Computed values

crystal, symmetry, theory, bulk modulus [GPa]
Sr3Ga2O6, I4/mmm, r2SCAN, 126
wolframite-type ScNbO4, P2/c, r2SCAN, 180
FeNi7, "P4/mmm, no. 123", r2SCAN, 214
Cs2V4O9, "I-42d, no. 122", r2SCAN, 43
Ba2GeTe2Se2, "P2_1/m, no. 11", r²SCAN+rVV10, 30
Ti2NbPd, "P4/mmm, no. 123", r2SCAN, 153
TlAuS2, "P4/mbm, no. 127", r2SCAN, 33
DyTi2Ir2, "I4/mmm, no. 139", r2SCAN, 157
K3PtH5, "P4/mbm, no. 127", r2SCAN, 20
Ti6O2N, "P-31m, no. 162", r2SCAN, 204
Ba4S3Cl, "Cmmm, no. 65", r2SCAN, 42
HfTaV4, "F-43m, no. 216", r2SCAN, 150
pyrite-type nickel diarsenide, -, r2SCAN, 127
MgZnSeS, "P3m1, no. 156", r²SCAN+rVV10, 64
Mg3MoN4, "Pmn2_1, no. 31", r2SCAN, 128
MgInGaTe4, "I-4, no. 82", r²SCAN+rVV10, 30
InGeTe3, P-31m, r²SCAN+rVV10, 27
CuCd2GaTe4, "I-4, no. 82", r2SCAN, 47
BaInO3, "Pm-3m, no. 221", r2SCAN, 118
Ti2Ge3, "Cmce, no. 64", r2SCAN, 117
Hf3TiN4, "Cmmm, no. 65", r2SCAN, 276
LaMg4Ni2, "P4_2/mnm, no. 136", r2SCAN, 56
Fe3Al2Sn4, Cmcm, r2SCAN, 82
Nb5Cu4Si4, "I4/m, no. 87", r2SCAN, 194